DFT results

DFT (PBEsol) run on Al3PAs2 (10-10) [P63mc], film thickness 3.4 Å finished: electron affinity = 3.2 eV
DFT (PBEsol) run on NbGe2 [P6422] finished: volume = 16 Å³ per atom
DFT-LDA run on MgNiSn2 (100) [Cmmm], film thickness 11.5 Å finished: average DOS within approximately ±0.2 eV of the Fermi level = 0.526 states/eV per atom
vdW-DF-C09 run on Sc4TiO4Se4 (100) [C2/m], film thickness 13.1 Å (remark: doubtful) finished: WF = 4.0 eV
r2SCAN meta-GGA run on Mg3Zn3B2N6 [I4mm] finished: onset of the high-absorption region (α ≥ 10/μm) = 3.914 eV, optical reflectivity at a wavelength of 589 nm = 17.28 %, n(589 nm) = 2.421, k (589 nm) = 0.062, n(193 nm) = 2.087, k (193 nm) = 0.980
r2SCAN meta-GGA run on Ta8V (110) [I4/mmm], film thickness 13.8 Å finished: surface energy = 2.5 J/m^2
HSEsol run on Sr5Al5Sn [P-6m2] (remark: doubtful) finished: average DOS within approximately ±0.4 eV of the Fermi level = 0.307 states/eV per atom
HSE06 hybrid DFT run on TaRhCoZn [I-4m2] finished: computed energy band gap = 0.0 eV
HISS run on Ra2LuMoO6 [Fm-3m], (110) surface, 11.8 Å film (remark: doubtful: it includes the strain energy of another functional's geometry) finished: surface energy = 1.1 J/m^2
r2SCAN+D3(BJ)-ATM run on BiSb3Se4Te2 [Cm], isolated sheet, 2-layer slab (remark: doubtful) finished: electron affinity = 4.6 eV
PET-OMat-S (machine-learned potential) run on Ru2NiGa3 [P4/mmm] finished: volume = 13 Å³ per atom
TPSS run on KLi6IrO6 [R-3m], neutral oxygen vacancy defect (v_O), 28-atom cell, μi = μi(pure element) (remark: doubtful: it includes the strain energy of another functional's geometry) finished: ΔEf = 4.0 eV
SevenNet-0 (machine-learned potential) run on CaY2ZrO6 [R3], La substituting for Y (site 2 of 2), 1 in 8 finished: substitution energy E_sub = 0.2 eV
HSE06 hybrid DFT run on B2PSb (11-20) [R3m], film thickness 3.5 Å (remark: doubtful: it includes the strain energy of another functional's geometry) finished: surface energy = 0.9 J/m^2
DFT-LDA run on V6CoRh [Pm-3] finished: computed energy band gap = 0.0 eV
HSE06 hybrid DFT run on ScHf4Zn5 (110) [P4/mmm], film thickness 6.9 Å finished: average DOS within approximately ±0.2 eV of the Fermi level = 0.628 states/eV per atom